Calculated properties

[RPBE//r2SCAN+rVV10] OH-terminated SiO2(101) (α-cristobalite, single silanols, 4.9 OH nm⁻²), etch step (*O)3SiF + HF(g) + H2O(g) → (*O)2SiF2 + *OH + H2O(g) (HF breaking the Si-O back bond, with H2O as the proton's relay; biaxially strained by -2%), periodic slab with a lateral area of 1.57 nm² (remark: r2SCAN+rVV10 missed its lab check on barriers): activation barrier relative to the adsorbed reactants = 1.72 eV, E_TS (relative to separated reactants) = 1.01 eV, E(TS) − E(adsorbed products) = 0.78 eV